Calculations on monoclinic TaW<sub>3</sub>S<sub>8</sub> in Cm, monoclinic (under biaxial strain of -2% in the (100) plane) with LDA (remark: doubtful) yield a density of electronic states g(E) within roughly 0.4 eV on either side of the Fermi level of 0.235 states/eV per atom.
Calculations on rhombohedral Ga<sub>4</sub>C in R-3m, rhombohedral (under biaxial strain of -0.5% in the (0001) plane) with PBEsol yield a density of electronic states g(E) within roughly 0.4 eV on either side of the Fermi level of 0.245 states/eV per atom.
Calculations on trigonal Ru<sub>6</sub>Ir in P-3m1, trigonal (+1.6% biaxial strain parallel to (10-10), zero out-of-plane strain) with r2SCAN yield a density of electronic states g(E) within roughly 0.4 eV on either side of the Fermi level of 0.862 states/eV per atom, a strain energy E<sub>s</sub> of 16.83 meV per atom and an average of the two in-plane principal stresses (tension taken as positive) of 12.23 GPa.
With PBEsol, we obtain for monoclinic Hf<sub>2</sub>Ta<sub>3</sub>O<sub>10</sub> in C2/m, monoclinic a density of electronic states g(E) within roughly 0.4 eV on either side of the Fermi level of 0.469 states/eV per atom.
With PBEsol, we obtain for monoclinic NbTi<sub>3</sub>O<sub>8</sub> in C2/m, monoclinic (+2.4% biaxial strain parallel to (001), zero out-of-plane strain) (remark: doubtful) a density of electronic states g(E) within roughly 0.4 eV on either side of the Fermi level of 0.373 states/eV per atom.
With PBEsol, we obtain for tetragonal TaNb<sub>2</sub>Ru<sub>9</sub> in P4/mmm, tetragonal (under uniaxial strain of -2.4% in the [110] direction) a density of electronic states g(E) within roughly 0.4 eV on either side of the Fermi level of 1.108 states/eV per atom.
With PBEsol, we obtain for trigonal WMoAl<sub>10</sub> in P312, trigonal (sheared by +1.12% between the [11-20] and [1-100] axes) a density of electronic states g(E) within roughly 0.4 eV on either side of the Fermi level of 0.183 states/eV per atom, a strain energy E<sub>s</sub> of 0.589 meV per atom and a shear stress of 1.101 GPa.
Calculations on Li6CdIn5 in P3m1 with PBEsol (remark: doubtful) yield a density of electronic states g(E) within roughly 0.4 eV on either side of the Fermi level of 0.147 states/eV per atom.
With WC, we obtain for Ir2RuCuAl8 in Cmmm a density of electronic states g(E) within roughly 0.4 eV on either side of the Fermi level of 0.424 states/eV per atom.
With LDA, we obtain for orthorhombic PbSnCl<sub>6</sub> in Pmma, orthorhombic (remark: doubtful) a density of electronic states g(E) within roughly 0.4 eV on either side of the Fermi level of 0.601 states/eV per atom.
Calculations on K3Re2OBr10 in I4/mmm with LDA yield a density of electronic states g(E) within roughly 0.4 eV on either side of the Fermi level of 0.454 states/eV per atom, a spin polarisation in the vicinity of the Fermi level of -21.14 % and a max. atomic spin moment m<sub>s</sub> of 0.794 μB.
Calculations on tetragonal ZrWMnOs in I-4m2, tetragonal with LDA yield a density of electronic states g(E) within roughly 0.4 eV on either side of the Fermi level of 0.891 states/eV per atom and a max. atomic spin moment m<sub>s</sub> of 0.699 μB.
With SCAN, we obtain for orthorhombic Au<sub>8</sub>SbAs<sub>3</sub> in Amm2, orthorhombic a density of electronic states g(E) within roughly 0.4 eV on either side of the Fermi level of 0.402 states/eV per atom.
Calculations on SbBN2 in P-62m with r2SCAN yield a density of electronic states g(E) within roughly 0.4 eV on either side of the Fermi level of 0.350 states/eV per atom.
With r2SCAN, we obtain for monoclinic WRuS<sub>4</sub> in P2<sub>1</sub>/c, monoclinic (under 5 GPa) a density of electronic states g(E) within roughly 0.4 eV on either side of the Fermi level of 0.566 states/eV per atom.
Calculations on tetragonal Cs<sub>2</sub>LaTa<sub>2</sub>O<sub>8</sub> in P4/mmm, tetragonal (under uniaxial strain of +0.8% in the [100] direction) with PBE (remark: doubtful: the average over energy may be far from the value at the Fermi level itself, and can even change the other way) yield a density of electronic states g(E) within roughly 0.4 eV on either side of the Fermi level of 0.380 states/eV per atom.
Calculations on hexagonal K<sub>10</sub>N<sub>3</sub>Cl in P-6m2, hexagonal with PW91 yield a density of electronic states g(E) within roughly 0.4 eV on either side of the Fermi level of 0.432 states/eV per atom.
Calculations on monoclinic CoNi<sub>3</sub>Si<sub>8</sub> in C2/m, monoclinic with PW91 yield a density of electronic states g(E) within roughly 0.4 eV on either side of the Fermi level of 0.186 states/eV per atom.
Calculations on orthorhombic V<sub>2</sub>Mo<sub>2</sub>Ge<sub>3</sub>Si<sub>5</sub> in Amm2, orthorhombic with revTPSS yield a density of electronic states g(E) within roughly 0.4 eV on either side of the Fermi level of 0.354 states/eV per atom.
Calculations on TaV3O8 in Amm2 with LDA yield a density of electronic states g(E) within roughly 0.4 eV on either side of the Fermi level of 0.474 states/eV per atom, a spin polarisation in the vicinity of the Fermi level of 56.35 % and a max. atomic spin moment m<sub>s</sub> of 1.085 μB.
With PBEsol, we obtain for tetragonal Ba<sub>3</sub>RhNbO<sub>7</sub> in I4mm, tetragonal (under biaxial strain of +1.2% in the (100) plane) (remark: doubtful) a density of electronic states g(E) within roughly 0.4 eV on either side of the Fermi level of 0.225 states/eV per atom.
Calculations on orthorhombic Zr<sub>3</sub>NbTi<sub>4</sub>Si<sub>8</sub> in Pmm2, orthorhombic with PBE yield a density of electronic states g(E) within roughly 0.4 eV on either side of the Fermi level of 0.581 states/eV per atom.
With r2SCAN, we obtain for monoclinic W<sub>3</sub>Mo<sub>5</sub>N<sub>8</sub> in Cm, monoclinic (+3% biaxial strain parallel to (001), zero out-of-plane strain) a density of electronic states g(E) within roughly 0.4 eV on either side of the Fermi level of 0.356 states/eV per atom.
With LAK, we obtain for Ti3W3Al2C4 in P-3m1 a density of electronic states g(E) within roughly 0.4 eV on either side of the Fermi level of 0.311 states/eV per atom.
Calculations on cubic Ti<sub>4</sub>Co<sub>7</sub>Ge<sub>6</sub> in Im-3m, cubic (under 8 GPa) with LDA (remark: doubtful) yield a density of electronic states g(E) within roughly 0.4 eV on either side of the Fermi level of 0.551 states/eV per atom.
Calculations on orthorhombic NbWMo<sub>2</sub>Se<sub>8</sub> in Pmm2, orthorhombic with optB88-vdW (remark: doubtful) yield a density of electronic states g(E) within roughly 0.4 eV on either side of the Fermi level of 0.263 states/eV per atom.
With PBEsol, we obtain for MoTi4V2N7 in R3m a density of electronic states g(E) within roughly 0.4 eV on either side of the Fermi level of 0.532 states/eV per atom.
With GFN1-xTB (tight binding), we obtain for hexagonal Nb<sub>2</sub>SSe<sub>3</sub> in P-6m2, hexagonal a density of electronic states g(E) within roughly 0.4 eV on either side of the Fermi level of 1.063 states/eV per atom.
With PBE, we obtain for Ti2TaCu6Pt3 in Pmm2 a density of electronic states g(E) within roughly 0.4 eV on either side of the Fermi level of 1.047 states/eV per atom.
Calculations on A-site-ordered perovskite SrCu<sub>3</sub>Ru<sub>4</sub>O<sub>12</sub> with LAK yield a density of electronic states g(E) within roughly 0.4 eV on either side of the Fermi level of 0.470 states/eV per atom, a spin polarisation in the vicinity of the Fermi level of -11.25 % and a max. atomic spin moment m<sub>s</sub> of 1.339 μB.
Calculations on Ni4Cu3Sn7 in P3m1 with PBE yield a density of electronic states g(E) within roughly 0.4 eV on either side of the Fermi level of 0.741 states/eV per atom, a spin polarisation in the vicinity of the Fermi level of -7.94 % and a max. atomic spin moment m<sub>s</sub> of 0.162 μB.
With revPBE, we obtain for cubic zirconium dodecaboride in Fm-3m, cubic a density of electronic states g(E) within roughly 0.4 eV on either side of the Fermi level of 0.099 states/eV per atom.